## monoclinic Zr₃Pd₄Cu₂ (C2/m, #12)
r2SCAN results
unscreened Drude plasma frequency ħω_p: 3.19 eV
minimum unscreened plasma energy over polarizations: 2.49 eV
lowest plasmon excitation energy: 11.56 eV
solar-weighted absorptance of an optically thick sample: 50 %
VLT (10 nm film): 24 %
width of the photon-energy range with hyperbolic dispersion: 0.00 eV

## tetragonal Cu₂InAlS₄ (I4̄2m, #121)
r2SCAN results
ab-plane hole mass: 0.93 m0
hole effective mass along c: 1.4 m0

## rhombohedral AgRhS₂ (R3̄m, #166)
HSE06 results
computed Eg^dir: 2.15 eV
computed electronic band gap Eg with SOC included: 1.63 eV

## triclinic Na₄Sn₄(C₂O₄)₃F₆ (P1̄, #2)
r2SCAN results
conduction-band density-of-states effective mass: 6.4 m0
effective density of states at the conduction band edge at 300 K: 4.1e+20 cm^-3
energy separation to the next conduction band: 0.09 eV
mh: 3.0 m0
hole density-of-states effective mass: 5.6 m0
effective density of states in the valence band at 300 K: 3.3e+20 cm^-3

## hexagonal La₆FeTe₂ (P6̄2m, #189)
r²SCAN+rVV10 results
DOS at EF with SOC: 0.90 per eV per atom

## rhombohedral Ba₂Sr₃Ca₃ (R32, #155)
r2SCAN results
Sr NQCC (absolute value): 12.7 MHz
max. NQR freq. (Sr): 2.11 MHz
Vzz(Ca): 1.00 ×10²¹ V/m²
asymmetry parameter of the electric field gradient at Ca: 0.57
Ca NQCC (absolute value): 0.990 MHz
max. NQR freq. (Ca): 0.205 MHz

## hexagonal CsMo₃Te₃ (P6₃/m, #176)
r²SCAN+rVV10 results
computed bandgap energy: 0.00 eV

## tetragonal Rh₂MnAl (P4/mmm, #123)
r2SCAN results
resistivity × MFP, worst axis: 16.4 ×10⁻¹⁶ Ω m²